Simulation summary

When cleavage of the ZrCl3(CO)–Cl bond in gas-phase ZrCl4(CO) is calculated with PBE0-D3(BJ)//ωB97X-D3(BJ) (remark: not checked against measurements), the BDE at 0 K is 4.32 eV. When the dissociation of gaseous FeI(CO) into FeI and CO is calculated with PBE0-D3(BJ)//ωB97X-D3(BJ) (remark: not checked against measurements; a ground state's spin is unsure), the BDE at 0 K is 1.82 eV. We ran B2GP-PLYP-D3(BJ)//ωB97X-D3(BJ) on cleavage of the CCl–Cl bond in gas-phase CCl2 (remark: not checked against measurements) and found that its BDE at 0 K is 3.21 eV. We ran CCSD(T)//ωB97X-D3(BJ) on the gas-phase dissociation GeMe3F → GeMe2F + CH3 (remark: not checked against measurements) and found that its BDE at 0 K is 3.53 eV. When cleavage of the VF3–F bond in gas-phase VF4 is calculated with r2SCAN-D4//ωB97X-D3(BJ) (remark: not checked against measurements; a structure keeps a stray imaginary mode), the BDE at 0 K is 5.05 eV. When the gas-phase dissociation SnH3(NHMe) → SnH2(NHMe) + H is calculated with B2GP-PLYP-D3(BJ)//ωB97X-D3(BJ) (remark: not checked against measurements), the BDE at 0 K is 2.96 eV. We ran PBE0-D3(BJ)//ωB97X-D3(BJ) on cleavage of the VF2–O bond in gas-phase VOF2 (remark: not checked against measurements) and found that its BDE at 0 K is 5.54 eV. We ran ωB97M-V//ωB97X-D3(BJ) on the dissociation of gaseous Sc(OH)3 into Sc(OH)2 and OH (remark: not checked against measurements) and found that its BDE at 0 K is 5.43 eV. When the dissociation of gaseous H3PO3 into HOPHO and OH (parent molecule: phosphonic acid) is calculated with ωB97M-V//ωB97X-D3(BJ) (remark: not checked against measurements), the BDE at 0 K is 5.06 eV. We ran CCSD(T)//ωB97X-D3(BJ) on the dissociation of gaseous B(SiH3)3 into B(SiH3)2 and SiH3 (remark: not checked against measurements) and found that its BDE at 0 K is 3.46 eV. When cleavage of the Si(NH3)–F bond in gas-phase SiF(NH3) is calculated with PBE0-D3(BJ)//ωB97X-D3(BJ) (remark: not checked against measurements), the BDE at 0 K is 5.74 eV. When the gas-phase dissociation Ta(SiMe3)Cl4 → TaCl4 + SiMe3 is calculated with PBE0-D3(BJ)//ωB97X-D3(BJ) (remark: not checked against measurements), the BDE at 0 K is 2.07 eV. We ran CCSD(T)//ωB97X-D3(BJ) on the gas-phase dissociation Ga(NH3) → Ga + NH3 (remark: not checked against measurements) and found that its BDE at 0 K is 0.31 eV. We ran PBE0-D3(BJ)//ωB97X-D3(BJ) on the dissociation of gaseous GaH2(OH2) into GaH2 and H2O (remark: not checked against measurements) and found that its BDE at 0 K is 0.38 eV. We ran CCSD(T)//ωB97X-D3(BJ) on the gas-phase dissociation CHF2OCH3 → CH3OCF2 + H (parent molecule: difluoromethyl methyl ether) (remark: not checked against measurements) and found that its BDE at 0 K is 4.43 eV. When the gas-phase dissociation SnMe(OH)2 → Sn(OH)2 + CH3 is calculated with PBE0-D3(BJ)//ωB97X-D3(BJ) (remark: not checked against measurements), the BDE at 0 K is 0.83 eV.